According to r²SCAN, RhGaSn3 in C2/m has an unscreened Drude plasma frequency ħω_p of 4.60 eV, a minimum unscreened ħω_p over polarizations of 4.14 eV, a lowest plasmon frequency of 14.18 eV, a −Re(ε)/Im(ε) at a wavelength of 633 nm of 0.04, a solar absorptance of an opaque sample of 35 % and a light transmittance τv of a 10 nm layer of 13 %.

According to r²SCAN, NbRuPdPt in Pmmm has an imaginary part of the dielectric constant due to interband transitions at 0.5 eV of 33, an imaginary part of the dielectric constant due to interband transitions at 0.75 eV of 39, an imaginary part of the dielectric constant due to interband transitions at 1 eV of 44, an imaginary part of the dielectric constant due to interband transitions at 1.25 eV of 47, an imaginary part of the dielectric constant due to interband transitions at 1.5 eV of 56 and an imaginary part of the dielectric constant due to interband transitions at 2 eV of 44.

At the r²SCAN+rVV10 level, Ca2PuI6 in C2/m shows a net magnetization of 0.67 μ_B/atom.

At the r²SCAN+U level, RbMn(SO4)2 in C2/m shows a mean Bader charge on rubidium atoms of 0.92 e, a mean Bader charge on manganese atoms of 1.97 e, a mean Bader charge on sulfur atoms of 4.09 e and a mean Bader charge on oxygen atoms of -1.38 e.

According to r²SCAN+rVV10, NaBrO2·3H2O in P-1 has a hydrostatic pressure coefficient of the energy gap of -1.7 meV/GPa, a calculated dE_g/d ln V of 0.03 eV, a calculated V(∂Eg^dir/∂V) of -0.15 eV and a bulk modulus (K) of 20.1 GPa.

According to r²SCAN, W3Al in Pm-3n has a reflectance (λ = 450 nm) of 56 %, a reflectance (λ = 550 nm) of 57 %, a reflectance (λ = 633 nm) of 54 % and a reflectance (λ = 650 nm) of 55 %.

According to r²SCAN+rVV10, Ba4BiAsBr2 in P2/m has an electron DOS effective mass of 0.95 m_0, a Nc at 300 K of 2.3e+19 cm⁻³, a CB1–CB2 separation of 0.00 eV, a mh* of 1.0 m_0, a hole DOS mass mdh of 2.2 m_0 and a valence band effective density of states Nv at 300 K of 8.4e+19 cm⁻³.

At the r²SCAN level, PrOs4B4 in P42/n shows an elastic constant C16 of 21.1 GPa.

At the r²SCAN+rVV10 level, C10H16N2O8 in P-1 shows an elastic constant C11 of 37.7 GPa, an elastic constant C12 of 10.9 GPa, an elastic constant C13 of 20.9 GPa, an elastic constant C22 of 25.0 GPa, an elastic constant C23 of 12.0 GPa and an elastic constant C33 of 62.2 GPa.

According to r²SCAN, Ca2BiNbO6 in Cmc21 has a calculated bandgap of 3.64 eV.

According to r²SCAN+rVV10, Ca8Sb5S in I-4 has a minimum calcium–sulfur bond distance d_min of 2.95 Å and a minimum calcium–antimony bond distance d_min of 3.10 Å.

According to r²SCAN+rVV10, Cs2LiPa2Se6 in C2/m has an effective electron mass in the b direction of 3.8 m_0 and an electron effective mass along the a axis of 6.9 m_0.